1. (10-10)-oriented C3Hf2Zr surface [P-3m1], 8.6 Å film: optB88-vdW workfunction 4.18 eV